Simulation summary

According to HSE06-D3(BJ)//r2SCAN+rVV10, the reaction O-H* + HfCp(NMe2)3 → O-Hf(C5H5)(NMe2)2* + HNMe2 (HfCp(NMe2)3 = (cyclopentadienyl)tris(dimethylamido)hafnium) on methylated amorphous SiO2 with 2.8 Si-CH3/nm² and 1.4 OH/nm² (model of SiOCH) (supercell area of 1.45 nm²) (remark: r2SCAN+rVV10 missed its lab check on barriers; one patch of a glass that a learned potential made; the slab may have a lower form) has an activation energy Ea referenced to the adsorbed state of 0.17 eV and a TS energy relative to separated reactants of -0.92 eV.

According to RPBE//r2SCAN+rVV10, the reaction SiHCl3(g) + H* → SiHCl2* + HCl(g) (exchange with a surface group; the two bonds swap partners) at a surface Si atom at a step's edge on H-terminated Si(001)-(2×1) stepped surface whose SB step edges are not rebonded (surface supercell of 4.73 nm²) (remark: not checked against measurements) has an Ea (relative to the adsorbed state) of 2.80 eV, a transition state energy with respect to the isolated reactants of 3.03 eV, a reverse activation barrier measured from the adsorbed final state of 1.59 eV and a ΔE‡_overall, largest rise from any state to a subsequent one, desorption step included of 3.03 eV.

At the rev-vdW-DF2//r2SCAN+rVV10 level, the reaction H* + H* → H2(g) (recombinative desorption) at neighbouring atoms of two dimers in one row (Ge-H and Ge-H) on H-covered Si(001)-2×1, with its top layer of Ge (surface supercell of 2.36 nm²) (remark: r2SCAN+rVV10 missed its lab check on barriers) shows an energy barrier of 1.36 eV and a ΔE‡_overall, largest rise from any state to a subsequent one, desorption step included of 1.53 eV.